Calculated properties

With DFT-r2SCAN, we obtain for migration of the phosphorus interstitial in titanium disilicide [Cmcm] (in its equilibrium configuration P kicks out a host Si atom and occupies its site) (remark: not checked against measurements; the lowest interstitial has a host atom off its site, which may take a high barrier to reach; in the undisturbed crystal it would dissolve less, bind to vacancies more strongly and perhaps move faster; a lower path may have been missed; reaching this path from the most stable site may cost more) a migration energy E_m within the (010) plane excluding ZPE of 1.40 eV and a migration energy E_m within the (010) plane including zero-point energy of 1.39 eV.